Simulation summary

| Formula | Space group | Case | Functional | Remark | Result |
|---|---|---|---|---|---|
| PtAgCu2 | I4/mmm | - | rev-vdW-DF2 | - | mean atomic volume 14.0 Å³/atom |
| NbSi3C4 | R3m | - | PET-OMAD-S (machine-learned potential) | - | lowest ω_opt(Γ) (< 0 if imaginary) 82.27 cm^-1 |
| HfIrPtNi | Pmmm | on the lattice of TiIrPtNi | HSE06 | - | net magnetic moment μ 0.20 μB per atom |
| Mg6LaZr | P4/mmm | - | PET-OMat-S (machine-learned potential) | without LO-TO splitting | maximum zone-center phonon frequency (no LO-TO splitting) 259 cm^-1 |